Al7PSb6 (space group I-4m2, No. 119) was studied in HSE06, where its theoretical energy gap equals 1.44 eV.

Within PET-OMAD-S (machine-learned potential), Cu3NaS2 (space group R-3m, No. 166) is found to have a volume of 16.1 Å^3/atom.

GeCl2Br2 (space group C2/c) (at 1.5 GPa) was studied in MVS, where its theoretical minimum direct band gap equals 4.479 eV.

SnCd5S5Se (space group Cm, No. 8) was studied in GLLB-SC (remark: doubtful), where its directional harmonic mean hole mass ⟨1/mh*⟩⁻¹ equals 1.760 m_0.

Within LDA+SOC, MoCrN2 (space group P4/mmm, No. 123) is found to have a net spin moment of 0.45 μ_B/atom.

Within r2SCAN, VZrHf2N4 (space group Pmmm, No. 47) (at the lattice parameters of Hf2ZrTiN4) is found to have an average distance from each atom to its closest neighbor of 2.216 Å and an average of the 6 shortest interatomic distances from the V site of 2.218 Å.

Within r2SCAN, Zr3HfY4O14 (space group R-3m, No. 166) (at the lattice parameters of Y4HfTi3O14) is found to have a theoretical minimum direct band gap of 3.242 eV.

Within HSE06, Ti2Si (space group I4/mcm, No. 140) (at the lattice parameters of Ti2Ge) is found to have a B0 of 130 GPa.

Within PBEsol, Ni4PtFe (space group C2/m, No. 12) (+5.4% shear, axes [001] and [010]) is found to have a net spin moment of 0.94 μ_B/atom.

Mn4ZrHf (space group F-43m, No. 216) (up-up-down-down spin configuration) was studied in WC (remark: doubtful), where its maximum spin magnetic moment on a single atom equals 0.524 μB.

C2H4N2S2 (space group P21/c, No. 14) (at 3 GPa) was studied in r²SCAN+D3(BJ), where its a-axis lattice constant equals 3.650 Å, its unit-cell parameter b equals 7.407 Å, its lattice parameter c equals 7.959 Å, its mass per unit volume equals 1.903 g cm⁻³, its average distance from each atom to its closest neighbor equals 1.179 Å and its shortest N–neighbor distance in the first coordination shell equals 1.033 Å.

Within HSE06, Re2Sn2Se5Te3 (space group P3m1, No. 156) is found to have a theoretical energy gap of 0.00 eV.